* Mg5S2Se2Te [I-4m2]: PBE mass density 2.943 g/cm³, mean NN distance 2.561 Å, lattice parameter along the a axis 4.247 Å, lattice parameter c 29.48 Å, average of the 4 shortest interatomic distances from the Mg site 2.589 Å
* Ga2TeSe [P3m1], P3m1 order with 17% unlike pairs: PBE+D3(BJ) mass density 5.294 g/cm³, mean NN distance 2.517 Å, lattice parameter along the a axis 3.937 Å, lattice parameter c 32.34 Å
* CdI2-type SiS$_{2}$: PBE+D3(BJ) mass density 2.876 g/cm³, mean NN distance 2.304 Å, lattice parameter along the a axis 3.268 Å, lattice parameter c 5.756 Å, closest interatomic contact involving silicon 2.304 Å; vs measured: SiS2 (Ibam): density = 2020 kg/m³ (298 K)
* CdZnO$_{2}$ [R3m]: r2SCAN mass density 6.272 g/cm³, mean NN distance 2.015 Å, lattice parameter along the a axis 3.363 Å, lattice parameter c 17.01 Å, average of the 4 shortest interatomic distances from the Cd site 2.168 Å
* BaCaTiO$_{4}$ [I4mm]: PBEsol mass density 4.958 g/cm³, mean NN distance 2.119 Å, lattice parameter along the a axis 3.908 Å, lattice parameter c 12.69 Å, average of the 9 shortest interatomic distances from the Ca site 2.653 Å
* α-Sn [Fd-3m]: PBE mass density 5.376 g/cm³, mean NN distance 2.877 Å, lattice parameter along the a axis 6.644 Å, average of the 4 shortest interatomic distances from the Sn site 2.877 Å; vs measured: density = 5.75 g/cm³ (gray tin), a = 6.49 Å (293 K, semiconducting tin)
* SrCaHf$_{2}$O$_{6}$ [Amm2]: PBEsol mass density 7.603 g/cm³, mean NN distance 2.136 Å, lattice parameter along the a axis 7.647 Å, lattice parameter b 3.160 Å, lattice parameter c 10.50 Å, average of the 6 shortest interatomic distances from the Hf site 2.088 Å
* Al2AsN [F-43m]: PBEsol mass density 3.639 g/cm³, mean NN distance 2.085 Å, lattice parameter along the a axis 10.14 Å, average of the 4 shortest interatomic distances from the N site 2.050 Å
* BiGaO$_{3}$ [I4/mcm]: r2SCAN mass density 9.426 g/cm³, mean NN distance 2.061 Å, lattice parameter along the a axis 5.418 Å, lattice parameter c 7.843 Å, average of the 6 shortest interatomic distances from the Ga site 1.967 Å
* Pb$_{2}$YNbO$_{6}$ [Fm-3m]: PBEsol mass density 7.965 g/cm³, mean NN distance 2.189 Å, lattice parameter along the a axis 8.326 Å, average of the 12 shortest interatomic distances from the Pb site 2.946 Å
* Hf2MoN3 [P-3m1]: PBE mass density 12.22 g/cm³, mean NN distance 2.222 Å, lattice parameter along the a axis 3.202 Å, lattice parameter c 7.578 Å, average of the 6 shortest interatomic distances from the Mo site 2.227 Å
* HgZn$_{2}$PAs [P4mm]: PBE mass density 6.483 g/cm³
* fcc Ta: PBE mass density 15.96 g/cm³, mean NN distance 2.986 Å, lattice parameter along the a axis 4.223 Å, closest interatomic contact involving tantalum 2.986 Å; vs measured: Ta (Im-3m): density = 16600 kg/m³ (at STP)
* ZrMoCl$_{4}$ [P2/m]: rev-vdW-DF2 mass density 4.600 g/cm³, mean NN distance 2.524 Å, lattice parameter along the a axis 5.543 Å, lattice parameter b 3.263 Å, lattice parameter c 6.566 Å, conventional unit cell angle β 90.40 deg
* Ni$_{12}$LiAl$_{3}$ [P4/mmm]: PBE mass density 7.311 g/cm³, mean NN distance 2.507 Å, lattice parameter along the a axis 3.567 Å, lattice parameter c 14.14 Å, average of the 12 shortest interatomic distances from the Li site 2.501 Å
* PbHgTe$_{2}$ [P3m1]: r2SCAN+D3(BJ) (remark: doubtful) mass density 7.183 g/cm³